First-principles data

Formula; Space group; Case; Theory; Remark; Result
Sc3Zn2Ga; P-3m1, trigonal; +0.8% (0001) biaxial strain; r²SCAN; -; "a-axis length 4.749 Å; c lattice constant 5.763 Å; ρ 4.948 g/cm3; mean NN distance 2.837 Å; minimum first-shell distance around Zn 2.815 Å; maximum first-shell bond length around zinc 3.393 Å"
ordered CaS0.25Se0.75; Cmmm, orthorhombic; -; PET-OMat-S (machine-learned potential); -; formation enthalpy -2.0 eV/atom
NaAgLiSb; P63mc, hexagonal; -; PBEsol; -; volume per atom 21 A^3/atom
Rh3Ag2Sb; P-3m1, trigonal; -2.4% (0001) biaxial strain; r²SCAN; -; strain component in the direction normal to (0001) 2.106 %
Na2SrBiF; P4/mmm, tetragonal; -; HSE06; -; "a-axis length 4.872 Å; c lattice constant 5.133 Å; ρ 4.928 g/cm3; mean NN distance 2.664 Å"
HgZn3STe3; P3m1, trigonal; (10-10) biaxial strain, ε∥ = +2.4%, ε⊥ = 0; MACE-MPA-0 (machine-learned potential); without LO-TO splitting; highest Γ-point phonon frequency 256 1/cm
Na3Ir3Se5S; Cm, monoclinic; -; PBEsol; doubtful; directional harmonic mean hole mass ⟨1/mh*⟩⁻¹ 0.934 m0
Ge2Zn3O5; Cm, monoclinic; -; LDA; -; conduction-band effective mass 0.60 m0